Simulation summary

diffusion of the Si self-interstitial along the coincidence interface of tetragonal MoSi2(110) with two sheets of graphene, 4:13 surface unit cell match, twist angle 13.9°, graphene strain 2.1% and 1.8% / r2SCAN+rVV10 (remark: the same calculation in r2SCAN missed its lab check; an idealized interface) / energy change on moving the defect from bulk MoSi₂ to the boundary (negative if energetically favourable): -4.09 eV
diffusion of the pair of substitutional Sb and a vacancy on Si sites along the (211) twin boundary in C11b MoSi2 / r²SCAN (remark: not checked against measurements) / energy change on moving the defect from bulk MoSi₂ to the boundary (negative if energetically favourable): -1.50 eV